| Crystal | Symmetry | Case | Functional | E_ads(Cl) with this run's functional [eV] | E_ads of OH (this calculation's functional) [eV] | Adsorption energy of Cl relative to that of OH with the functional used in the trial [eV] |
|---|---|---|---|---|---|---|
| AlMnCu₂ Heusler alloy | Fm3̄m, no. 225 | (100) surface plane | DFT (r2SCAN) | -1.69 | -1.31 | -0.39 |